Simulation summary

r2SCAN predicts that an O atom (bonded to 2 In and 1 Ga; 3.83 Å from the defect) at an O vacancy (charge 0; the missing O was bonded to 2 In and 2 Zn; nearest metals In at 1.4 Å, Zn at 2.0 Å, Zn at 2.0 Å, Zn at 3.3 Å and Ga at 3.3 Å) in non-crystalline InGaZnO4 formed by cooling at 270 kelvin per picosecond (remark: not checked against measurements; a learned potential made the glass; the structure isn't a minimum in HSE06; includes a lasting rearrangement of the glass; with the core hole its sign may differ) has an O 1s XPS binding energy shift (initial-state approximation) referenced to the mean of all O sites in the defect-free film of 0.38 eV and a ΔEB(O 1s, initial state) with respect to the same site in the defect-free cell of -0.07 eV. r2SCAN gives an O atom (bonded to 3 In and 1 Ga; 3.57 Å from the defect) at interstitial H (charge +1; as a hydroxyl; nearest metals Ga at 2.4 Å, In at 2.7 Å, In at 2.8 Å, Ga at 2.9 Å and Zn at 3.0 Å) in a-InGaZnO (In:Ga:Zn = 2:1:1) (remark: not checked against measurements; a learned potential made the glass; without the cell's charged background, about 0.2 eV higher per unit of positive charge; with the core hole its sign may differ) an O 1s XPS binding energy shift (initial-state approximation) referenced to the mean of all O sites in the defect-free film of 0.78 eV and a ΔEB(O 1s, initial state) with respect to the same site in the defect-free cell of 0.15 eV. r2SCAN gives an O atom (bonded to 3 In and 1 Zn; 3.93 Å from the defect) at interstitial H (charge +1; as a hydroxyl; nearest metals In at 2.4 Å, In at 2.6 Å, In at 2.7 Å, Zn at 2.7 Å and In at 3.1 Å) in a-InGaZnO (In:Ga:Zn = 4:1:1) (remark: not checked against measurements; a learned potential made the glass; without the cell's charged background, about 0.2 eV higher per unit of positive charge; with the core hole its sign may differ) an O 1s XPS binding energy shift (initial-state approximation) referenced to the mean of all O sites in the defect-free film of -0.07 eV and a ΔEB(O 1s, initial state) with respect to the same site in the defect-free cell of 0.21 eV. r2SCAN predicts that an O atom (bonded to 3 Ga; 3.97 Å from the defect) at interstitial H (charge -1; as H on metal; nearest metals Ga at 1.6 Å, Ga at 2.1 Å, Ga at 2.8 Å, Ga at 2.8 Å and Ga at 3.5 Å) in Ga2O3 in the amorphous phase (remark: not checked against measurements; a learned potential made the glass; usually not the lowest form at this charge; without the cell's charged background, about 0.2 eV higher per unit of positive charge; with the core hole its sign may differ) has an O 1s XPS binding energy shift (initial-state approximation) referenced to the mean of all O sites in the defect-free film of 0.03 eV and a ΔEB(O 1s, initial state) with respect to the same site in the defect-free cell of -0.41 eV. r2SCAN predicts that an O atom (bonded to 2 In and 2 Zn; 2.77 Å from the defect) at interstitial H (charge -1; as H on metal; nearest metals Zn at 1.7 Å, In at 1.9 Å, In at 3.0 Å, In at 3.3 Å and Ga at 3.4 Å) in a-InGaZnO (In:Ga:Zn = 3:1:1) (remark: not checked against measurements; a learned potential made the glass; usually not the lowest form at this charge; without the cell's charged background, about 0.2 eV higher per unit of positive charge; with the core hole its sign may differ) has an O 1s XPS binding energy shift (initial-state approximation) referenced to the mean of all O sites in the defect-free film of 0.52 eV and a ΔEB(O 1s, initial state) with respect to the same site in the defect-free cell of 0.06 eV. r2SCAN gives an O atom (bonded to 2 In and 1 Ga; 2.42 Å from the defect) at an O vacancy holding one H (charge +1; as H on metal; the missing O was bonded to 1 In and 2 Ga; nearest metals Ga at 1.9 Å, In at 2.0 Å, Ga at 2.9 Å, In at 3.1 Å and Zn at 3.3 Å) in a-InGaZnO (In:Ga:Zn = 1:2:1) (remark: not checked against measurements; a learned potential made the glass; includes a lasting rearrangement of the glass; without the cell's charged background, about 0.2 eV higher per unit of positive charge; with the core hole its sign may differ) an O 1s XPS binding energy shift (initial-state approximation) referenced to the mean of all O sites in the defect-free film of 0.52 eV and a ΔEB(O 1s, initial state) with respect to the same site in the defect-free cell of 0.05 eV. r2SCAN predicts that an O atom (neighbours Ga at 1.89 Å (which has 4 O), In at 2.07 Å (4 O), In at 2.13 Å (5 O); 2.08 Å from the defect) at an O vacancy holding one H (charge +1; as H on metal; the missing O was bonded to 3 In and 1 Ga; nearest metals In at 2.1 Å, Ga at 2.1 Å, In at 2.4 Å, In at 2.6 Å and In at 3.3 Å) in indium gallium oxide (amorphous, 2 In per 1 Ga) (remark: not checked against measurements; a learned potential made the glass; without the cell's charged background, about 0.2 eV higher per unit of positive charge; with the core hole its sign may differ) has an O 1s XPS binding energy shift (initial-state approximation) referenced to the mean of all O sites in the defect-free film of 0.43 eV and a ΔEB(O 1s, initial state) with respect to the same site in the defect-free cell of 0.68 eV. r2SCAN predicts that an O atom (bonded to 2 Ga and 1 Zn; to 1 Ga and 3 Zn without the defect; 1.63 Å from the defect) at an O vacancy (charge +2; the missing O was bonded to 1 In, 1 Ga and 1 Zn; nearest metals Zn at 1.7 Å, Ga at 2.0 Å, In at 2.3 Å, Ga at 2.6 Å and Ga at 2.8 Å) in a-InGaZnO (In:Ga:Zn = 1:3:2) (remark: not checked against measurements; a learned potential made the glass; without the cell's charged background, about 0.2 eV higher per unit of positive charge; with the core hole its sign may differ) has an O 1s XPS binding energy shift (initial-state approximation) referenced to the mean of all O sites in the defect-free film of 0.43 eV and a ΔEB(O 1s, initial state) with respect to the same site in the defect-free cell of 0.91 eV. r2SCAN predicts that an O atom (bonded to 3 In and 1 Zn; 3.22 Å from the defect) at an O vacancy (charge 0; the missing O was bonded to 2 In and 1 Ga; nearest metals In at 1.5 Å, In at 1.6 Å, Ga at 2.9 Å, Ga at 3.1 Å and In at 3.4 Å) in a-InGaZnO (In:Ga:Zn = 3:1:2) (remark: not checked against measurements; a learned potential made the glass; it may ionize in a larger cell; includes a lasting rearrangement of the glass; with the core hole its sign may differ) has an O 1s XPS binding energy shift (initial-state approximation) referenced to the mean of all O sites in the defect-free film of -0.22 eV and a ΔEB(O 1s, initial state) with respect to the same site in the defect-free cell of -0.30 eV. r2SCAN predicts that an O atom (bonded to 4 In; 3.94 Å from the defect) at interstitial H (charge -1; as a hydroxyl; nearest metals Zn at 2.4 Å, In at 2.6 Å, In at 2.7 Å, In at 2.7 Å and In at 2.8 Å) in amorphous In-Ga-Zn oxide (In:Ga:Zn = 5:1:3) (remark: not checked against measurements; a learned potential made the glass; it may ionize in a larger cell; metals trap two of the electrons, and in HSE06 such forms are almost never as stable as charge +1; without the cell's charged background, about 0.2 eV higher per unit of positive charge; with the core hole its sign may differ) has an O 1s XPS binding energy shift (initial-state approximation) referenced to the mean of all O sites in the defect-free film of 0.56 eV and a ΔEB(O 1s, initial state) with respect to the same site in the defect-free cell of 0.04 eV. r2SCAN predicts that an O atom (bonded to 2 In and 1 Ga; 3.07 Å from the defect) at an O vacancy (charge +2; the missing O was bonded to 3 In and 1 Ga; nearest metals In at 2.0 Å, In at 2.4 Å, In at 2.7 Å, Ga at 2.9 Å and In at 3.2 Å) in a-InGaZnO (In:Ga:Zn = 4:2:3) (remark: not checked against measurements; a learned potential made the glass; without the cell's charged background, about 0.2 eV higher per unit of positive charge; with the core hole its sign may differ) has an O 1s XPS binding energy shift (initial-state approximation) referenced to the mean of all O sites in the defect-free film of -0.58 eV and a ΔEB(O 1s, initial state) with respect to the same site in the defect-free cell of 0.04 eV. r2SCAN predicts that an O atom (bonded to 1 In and 2 Ga; 2.95 Å from the defect) at interstitial H (charge -1; as a hydroxyl; nearest metals Ga at 2.5 Å, Ga at 2.5 Å, Ga at 2.7 Å, Ga at 3.0 Å and Ga at 3.1 Å) in indium gallium oxide (amorphous, 1 In per 5 Ga) (remark: not checked against measurements; a learned potential made the glass; metals trap two of the electrons, and in HSE06 such forms are almost never as stable as charge +1; includes a lasting rearrangement of the glass; without the cell's charged background, about 0.2 eV higher per unit of positive charge; with the core hole its sign may differ) has an O 1s XPS binding energy shift (initial-state approximation) referenced to the mean of all O sites in the defect-free film of -0.18 eV and a ΔEB(O 1s, initial state) with respect to the same site in the defect-free cell of -0.68 eV. r2SCAN gives an O atom (bonded to 3 In and 1 Zn; 2.82 Å from the defect) at an O vacancy (charge 0; the missing O was bonded to 3 In and 1 Zn; nearest metals In at 1.8 Å, Zn at 1.8 Å, In at 2.2 Å, In at 2.9 Å and Zn at 3.7 Å) in a-InGaZnO (In:Ga:Zn = 1:1:2) (remark: not checked against measurements; a learned potential made the glass; with the core hole its sign may differ) an O 1s XPS binding energy shift (initial-state approximation) referenced to the mean of all O sites in the defect-free film of -0.13 eV and a ΔEB(O 1s, initial state) with respect to the same site in the defect-free cell of 0.08 eV.